crystal; space group; system; method; remark; result
monoclinic HfO2; P21/c; In on Hf's site next to a vacancy of O, on the O site with 3 Hf neighbours at a mean 2.08 Å, net spin 0 μB at charge -1 and 1 μB at charge -2; DD-r2SCAN; such values missed their lab check; vertical defect-to-conduction-band transition energy, initial charge -2 1.54 eV
beta-silicon nitride; -; P atom occupying a Si lattice site (P_Si), net spin 1 μB at charge -2 and 0 μB at charge -3; HSE06; "it has rearranged away from the named sites; one charge is never the lowest (negative U); such energies were too low in their lab check"; "vertical defect-to-conduction-band transition energy, initial charge -3 2.43 eV; E_em for hole capture at q = -3 (vertical, if radiative) 3.34 eV"